Calculations on HoK2Cl5 (Pnma, #62) with r²SCAN+rVV10 yield a formation energy of -2.56 eV/atom.

Calculations on OsCe2Li (Fm-3m, #225) with r²SCAN+rVV10 yield a formation energy of 0.00 eV/atom.

With r2SCAN meta-GGA, we obtain for In2GaAlO6 (Pm) a formation energy of -2.25 eV/atom.

With r2SCAN meta-GGA, we obtain for Al2Be3Co (R3m, #160) a formation energy of -0.09 eV/atom.

With r2SCAN meta-GGA, we obtain for LaRuSi3 (I4mm) a formation energy of -0.73 eV/atom.

With r2SCAN meta-GGA, we obtain for Sn2Ta (Fddd, #70) a formation energy of 0.01 eV/atom.

Calculations on Ga2Cu2La2Ge4H (P1, #1) (spin polarisation off) with r2SCAN meta-GGA yield a formation energy of -0.41 eV/atom.

Calculations on InNi4Zr (F-43m, #216) with r2SCAN meta-GGA yield a formation energy of -0.38 eV/atom.